Compound	Space group	Case	Method	Result
ordered PdIn0.5Al0.5	Fm-3m, cubic	-	rev-vdW-DF2	D(E) averaged from about 0.2 eV below to about 0.2 eV above E_F 0.332 states/eV per atom; mean magnitude of the group velocity on the Fermi surface 10.44 10⁵ m/s
Sc2GaP	Cmcm	+1% biaxial strain in the (001) plane	DFT-PBEsol	D(E) averaged from about 0.2 eV below to about 0.2 eV above E_F 0.495 states/eV per atom; strain-induced change in total energy 2.003 meV atom⁻¹; average in-plane normal stress (+ tensile, − compressive) 1.565 GPa
Ba2Cu2MnO2Se2	I4/mmm	-	SCAN+rVV10	D(E) averaged from about 0.2 eV below to about 0.2 eV above E_F 0.097 states/eV per atom; spin polarization near the Fermi level -37.19 %; maximum local spin moment 4.411 μ_B
V2TaIr	P42/mmc	-	DFT-PBEsol	D(E) averaged from about 0.2 eV below to about 0.2 eV above E_F 0.725 states/eV per atom; G_VRH 124.9 GPa; Young's modulus E in the Hill approximation 321.9 GPa; second-order elastic constant C11 487.1 GPa; second-order elastic constant C12 141.3 GPa; second-order elastic constant C13 139.8 GPa